Calculations on NaTlCo2Cl8 (P-1) with r2SCAN+U+rVV10 yield a CBM effective mass of 38.00 m0. With DFT-r2SCAN, we obtain for Ir2NiTi (P4/mmm, no. 123) a worst-axis ρ0λ of 13.7 ×10⁻¹⁶ Ω m². Calculations on Ge2S3SnY6 (C2/m, no. 12) with DFT-r2SCAN yield a ratio of absorption cross-section to particle volume for a small sphere suspended in water at wavelengths of 400 to 700 nm of 17 μm²/μm³ and a ratio of absorption cross-section to particle volume for a small sphere suspended in water at wavelengths of 700 to 1350 nm of 8.1 μm²/μm³. With r2SCAN+U, we obtain for FeO6RuTi (P-31c, no. 163) an avg. Bader vol. (Fe) of 7.8 Å³, an avg. Bader vol. (Ti) of 6.7 Å³, an avg. Bader vol. (Ru) of 9.7 Å³ and an avg. Bader vol. (O) of 11.6 Å³. Calculations on AsCaZr (P4/nmm, no. 129) with DFT-r2SCAN yield a Vzz at the Ca nucleus of -2.18 ×10²¹ V/m², an asymmetry parameter of the electric field gradient at Ca of 0.00, a Ca NQCC (absolute value) of 2.15 MHz, a highest zero-field quadrupole resonance frequency of the Ca nuclei of 0.461 MHz, a Vzz at the Zr nucleus of 2.58 ×10²¹ V/m² and an asymmetry parameter of the electric field gradient at Zr of 0.00. With DFT-r2SCAN, we obtain for GaIrMg2Sr (P4/mmm, no. 123) a spontaneous magnetization of 0.026 T and a spin polarization at EF of 56 %. Calculations on SrTa2Ir2 (I4/mmm) with DFT-r2SCAN yield a heat of formation of -0.5 eV atom⁻¹. With DFT-r2SCAN, we obtain for AlBiO3 (Pnma, no. 62) a CBM effective mass of 0.43 m0. Calculations on AuGaIn (P4/nmm, no. 129) with DFT-r2SCAN yield a reflectivity (450 nm) of 79 %, a reflectivity (550 nm) of 70 %, a reflectivity (633 nm) of 62 % and a reflectivity (650 nm) of 61 %. Calculations on CaMg3Zn4 (Pmma, no. 51) with DFT-r2SCAN yield a heat of formation of -0.1 eV atom⁻¹. Calculations on Co6Ga5Nb (Cmmm, no. 65) with DFT-r2SCAN yield a 4p orbital population per Ga atom (occupied states) of 2.4 and an occupied Ga 4p band center relative to the Fermi level of -4.50 eV. With DFT-r2SCAN, we obtain for CaCo4Zn8 (I4/mmm, no. 139) an avg. Bader vol. (Ca) of 12.7 Å³, an avg. Bader vol. (Co) of 13.6 Å³ and an avg. Bader vol. (Zn) of 14.5 Å³. With r2SCAN+SOC, we obtain for F7Tl3Zr (R3m, no. 160) a spin-orbit-induced spin splitting in the valence band of 0.00 meV, a spin splitting of the conduction band of 0.00 meV and a coefficient α of the linear-in-k spin splitting in the conduction band of 0.10 eV Å. With r2SCAN+rVV10, we obtain for CaI6SbTl (P312, no. 149) an I NQCC (absolute value) of 618 MHz and a highest zero-field quadrupole resonance frequency of the I nuclei of 176 MHz. With r2SCAN+U, we obtain for F6MnTl2 (Fm-3m, no. 225) a G of 6.6 GPa, a Young's modulus E of 18.2 GPa, a Poisson ratio of 0.38, a density of 6.28 g/cm³, a modulus of hydrostatic compression of 24.4 GPa and a universal elastic anisotropy index of 0.00. Calculations on C9H10N2O5 (P-1) with r2SCAN+rVV10 yield a mean net atomic charge of C from Bader analysis of 0.66 e, a mean net atomic charge of H from Bader analysis of 0.29 e, a mean net atomic charge of O from Bader analysis of -1.24 e and a mean net atomic charge of N from Bader analysis of -1.31 e. With DFT-r2SCAN, we obtain for Zr2AuGa3 (Cm) a plasma frequency ωp of 3.14 eV, a r.m.s. Fermi speed of 4.16 ×10⁵ m/s, a bulk resistivity × electron mean free path of 21.4 ×10⁻¹⁶ Ω m², a lowest free-carrier plasma energy of 2.84 eV, a ħω_p (max) of 3.66 eV and a resistivity × MFP along the best axis of 16.6 ×10⁻¹⁶ Ω m². With DFT-HSE06, we obtain for BrCu3S3Te (R3m, no. 160) a calculated minimum direct band gap of 2.00 eV, a calculated band gap in the presence of spin-orbit coupling of 1.75 eV and a calculated SOC-corrected minimum direct gap of 1.75 eV. Calculations on AlBiO6Sr2 (P21/c, no. 14) with DFT-r2SCAN yield a mean net atomic charge of Sr from Bader analysis of 1.62 e, a mean net atomic charge of Bi from Bader analysis of 2.62 e, a mean net atomic charge of Al from Bader analysis of 2.60 e and a mean net atomic charge of O from Bader analysis of -1.41 e. With r2SCAN+U, we obtain for As2CuFe2H2O10 (P-1, no. 2) a magnetization M of 0.0 Bohr magnetons per atom. Calculations on CuGaTi (Imma, no. 74) with DFT-r2SCAN yield a shortest Cu–Cu distance of 2.45 angstrom, a shortest Cu–Ga bond length of 2.46 angstrom and a shortest Ti–Ga bond length of 2.87 angstrom. Calculations on CaPd4Sb2Zn (R-3m, no. 166) with DFT-r2SCAN yield a Zn NQCC (absolute value) of 2.36 MHz, a highest zero-field quadrupole resonance frequency of the Zn nuclei of 0.709 MHz, a Vzz at the Sb nucleus of 3.41 ×10²¹ V/m², an asymmetry parameter of the electric field gradient at Sb of 0.00, a Sb NQCC (absolute value) of 44.8 MHz and a highest zero-field quadrupole resonance frequency of the Sb nuclei of 13.4 MHz. Calculations on Ag5Al3Ba2 (Ibam, no. 72) with DFT-r2SCAN yield a mean net atomic charge of Ba from Bader analysis of 1.26 e, a mean net atomic charge of Ag from Bader analysis of -0.94 e and a mean net atomic charge of Al from Bader analysis of 0.73 e. Calculations on Cr2O7Sr2 (C2/m, no. 12) with r2SCAN+U yield an avg. Bader vol. (Sr) of 18.1 Å³, an avg. Bader vol. (Cr) of 7.8 Å³ and an avg. Bader vol. (O) of 18.0 Å³. Calculations on the 119Sn Mössbauer spectrum of MnO16P4Sn3 (Pm, no. 6) with DFT-r2SCAN yield an average isomer shift relative to CaSnO3 or SnO2 of 1.50 mm/s. Calculations on Pb2SeTe (R-3m, no. 166) with r2SCAN+rVV10 yield a mean atomic volume of 31 Å^3/atom. Calculations on NbO5Pa (P2221, no. 17) with DFT-r2SCAN yield a ΔE_hull of 0.0 meV per atom, a cohesive energy Ec of 7.24 eV atom⁻¹, a density of 6.65 g/cm³ and a heat of formation with spin-orbit effects included of -3.398 eV atom⁻¹. Calculations on CsTl2Cu2F7 (I4/mmm) with r2SCAN+U yield an avg. Bader vol. (Cs) of 26.9 Å³, an avg. Bader vol. (Tl) of 28.9 Å³, an avg. Bader vol. (Cu) of 8.9 Å³ and an avg. Bader vol. (F) of 13.1 Å³. Calculations on HfO5Y2 (Pnma, no. 62) with DFT-r2SCAN yield an electron density-of-states effective mass of 0.81 m0, an effective density of states for electrons at T = 300 K of 1.8e+19 cm^-3, an energy separation between the two lowest conduction bands of 0.00 eV, an effective mass (holes) of 2.8 m0, a density-of-states mass md* for holes of 4.2 m0 and a valence-band effective DOS at 300 K of 2.2e+20 cm^-3. Calculations on FeCo6Ga (P-6m2) with DFT-r2SCAN yield a heat of formation of 0.0 eV atom⁻¹. With DFT-r2SCAN, we obtain for Rh3Ir2Zn (P4/mmm) an unscreened intraband plasma energy of 6.67 eV, a minimum unscreened plasma energy over polarizations of 5.44 eV, a plasmonic FOM (−Re ε/Im ε) at 633 nm of 0.53, a solar-weighted absorptance of an optically thick sample of 23 %, a fraction of daylight transmitted by a 10-nm-thick film of 10 % and an energy width ΔE of the hyperbolic window of 0.00 eV. With DFT-r2SCAN, we obtain for MgRuGa5 (P4/mmm) a shortest Ga–Ga distance of 2.53 angstrom, a shortest Ru–Ga bond length of 2.58 angstrom and a shortest Mg–Ga bond length of 2.79 angstrom.